Computed values

| crystal | space group | case | method | result |
|---|---|---|---|---|
| orthorhombic GeMn₂Se₄ | Cmmm | fixed Mn₂SnSe₄ cell | optB86b-vdW+SOC | DOS near E_F (about ±0.2 eV) 0.381 states/eV per atom; maximum site-projected spin moment 4.063 μB; maximum magnitude of the site-projected orbital moment 0.025 μB |
| cubic AlCuSn | F-43m | - | HSE | DOS near E_F (about ±0.2 eV) 0.253 states/eV per atom; mean Fermi speed 12.35 10⁵ m/s; shear modulus (VRH average) 31.62 GPa; Young's modulus (Voigt–Reuss–Hill average) 83.77 GPa; second-order elastic constant C11 115.2 GPa; second-order elastic constant C12 61.96 GPa |
| trigonal CuIrNi | P3m1 | fixed CoNiCu cell | LDA | DOS near E_F (about ±0.2 eV) 1.275 states/eV per atom; mean Fermi speed 2.677 10⁵ m/s; maximum site-projected spin moment 0.000 μB |
| Ti2N | Pmmn | - | LDA | DOS near E_F (about ±0.2 eV) 0.766 states/eV per atom |
| orthorhombic AlSiTi | Cmcm | fixed TiGaSi cell | r²SCAN | DOS near E_F (about ±0.2 eV) 0.490 states/eV per atom; direction-averaged Drude plasma frequency 4.327 eV; mean ρ_0 × λ over crystal directions 13.32 10⁻¹⁶ Ω m² |
| monoclinic Ag₃In₂Ni | Pm | fixed AuAg₃In₂ cell | HSE | DOS near E_F (about ±0.2 eV) 0.293 states/eV per atom |
| tetragonal Ga₅HfRu | P4/mmm | - | vdW-DF3-opt1 | DOS near E_F (about ±0.2 eV) 0.379 states/eV per atom |
| tetragonal ordered Ta₀.₅Nb₂.₅Co | I4/mmm | - | LDA | DOS near E_F (about ±0.2 eV) 1.105 states/eV per atom |